Simulation summary

Crystal & Symmetry & Functional & Remark & Highest zone-center phonon [cm⁻¹] \\
\hline
FePd3 & Pmmm, #47 & MACE-MPA-0 (machine-learned potential) & without LO-TO splitting & 201 \\
Cd2Hg3Se2Te3 & Cm & PBE & without LO-TO splitting & 163 \\